Simulation summary

LDA on r²SCAN+rVV10 geometries predicts that a free-standing (-111) film of 6 cation layers cut from monoclinic (P21/c) ZrO2 (2×1 cell, bare, doped with 2 Y for Zr and 1 O vacancy per 89 Å² cell, dopants in the outermost cation layer) (remark: the same calculation in r2SCAN+rVV10 missed its lab check) has a segregation energy of Y dopants from mid-film sites (negative if energetically favourable) of -1.104 eV per Y.
r²SCAN+rVV10 predicts that an unsupported (001) nanosheet comprising 6 cationic layers of m-Hf<sub>0.5</sub>Zr<sub>0.5</sub>O<sub>2</sub> (P21/c) (Hf and Zr in alternate planes, 2×1 cell, bare, doped with 1 Y for Hf and 1 interstitial H per 53 Å² cell, dopants in the outermost cation layer at the face with the lower vacuum level before doping) (remark: this method missed its lab check) has a segregation energy of Y dopants from mid-film sites (negative if energetically favourable) of -1.704 eV per Y.
r²SCAN+rVV10 gives an unsupported (111) thin film of fluorite-structured CeO<sub>2</sub> (Fm-3m) with 6 cation layers ((1×2) slab cell, clean, 2 Y-for-Ce substitution and 1 V_O per 102 Å² surface unit cell, dopants in the surface cation plane) (remark: this method missed its lab check) a segregation energy of Y dopants from mid-film sites (negative if energetically favourable) of -0.069 eV per Y.